MgIn₂SnAs₄ (space group I-42m), point defect Zr_In, in the growth that favours it most / r2SCAN+rVV10 with HSE06 band edges / energy of defect formation with the Fermi level at the gap centre 1.47 eV
La₃ONS₂ (space group C2/m), point defect F_O, in the growth that favours it most / r2SCAN with HSE06 band edges / energy of defect formation with the Fermi level at the gap centre -1.06 eV
ordered Sr₀.₅Ca₁.₅Ge (space group Pmc2₁), point defect Hᵢ, in the growth that favours it most / r2SCAN with HSE06 band edges / energy of defect formation with the Fermi level at the gap centre 0.58 eV
anti-CdCl2-type caesium oxide, point defect V_Cs, in the growth that favours it most / r2SCAN+rVV10 with HSE06 band edges / energy of defect formation with the Fermi level at the gap centre 1.01 eV
Sc₂WO₆ (space group P4₂/mnm), point defect Oᵢ, in the growth that favours it most / r2SCAN with HSE06 band edges (remark: further charges may be stable) / energy of defect formation with the Fermi level at the gap centre 2.65 eV
CaCuSF (space group P4/nmm), point defect Ca_Cu, in the growth that favours it most / r2SCAN with HSE06 band edges / energy of defect formation with the Fermi level at the gap centre 3.65 eV
ordered Ga₁.₇₅Al₀.₂₅O₃ (space group P-1), point defect Mg_Ga, site 2i at 0.28 0.04 0.04, in the growth that favours it most / r2SCAN with HSE06 band edges (remark: further charges may be stable) / energy of defect formation with the Fermi level at the gap centre 0.92 eV
Cu₂Ga₂SeS₃ (space group C2), point defect Se_S, site 4c at 0.25 0.24 0.25, in the growth that favours it most / r2SCAN with HSE06 band edges / energy of defect formation with the Fermi level at the gap centre 0.03 eV
InAsS₃ (space group Pnma), point defect Fe_As, in the growth that favours it most / r2SCAN+rVV10 with HSE06 band edges / energy of defect formation with the Fermi level at the gap centre 1.18 eV
Ag₂HgSnTe₃S (space group Cm), point defect V_Sn, in the growth that favours it most / r2SCAN+rVV10 with HSE06 band edges / energy of defect formation with the Fermi level at the gap centre 1.81 eV
MgO (space group Fm-3m), F on O's site, in the growth that favours it most / r2SCAN with HSE06 band edges (remark: further charges may be stable) / energy of defect formation with the Fermi level at the gap centre -0.50 eV
t-zirconium dioxide, point defect N_O, in the growth that favours it most / r2SCAN with HSE06 band edges (remark: further charges may be stable) / energy of defect formation with the Fermi level at the gap centre 1.39 eV
huntite-type yttrium aluminum borate, point defect Si_B, site 9e at 0.56 0 0.5, in the growth that favours it most / r2SCAN with HSE06 band edges (remark: further charges may be stable) / energy of defect formation with the Fermi level at the gap centre 1.24 eV
AgCuCdSiS4 (space group I-4), N on S's site, in the growth that favours it most / r2SCAN with HSE06 band edges (remark: further charges may be stable) / energy of defect formation with the Fermi level at the gap centre 2.47 eV
ZnAu₂F₈ (space group P2₁/c), point defect Zn_Au, in the growth that favours it most / r2SCAN with HSE06 band edges (remark: further charges may be stable) / energy of defect formation with the Fermi level at the gap centre 1.32 eV
Na₃OCl (space group Pm-3m), point defect Clᵢ, in the growth that favours it most / r2SCAN with HSE06 band edges / energy of defect formation with the Fermi level at the gap centre 2.22 eV